{"compound": "gas-phase reaction SbH → Sb + H", "method": "PBE0-D3(BJ)", "interatomic distance from antimony to the hydrogen atom of the leaving ligand in the reactant [Å]": 1.716, "total Wiberg-Mayer bond order to the dissociating ligand": 0.99, "compliance-based force constant of the bond that breaks [N/m]": 221, "net Bader charge on the leaving group in the reactant [e]": -0.33, "electronic dissociation energy to frozen fragments [kJ/mol]": 251}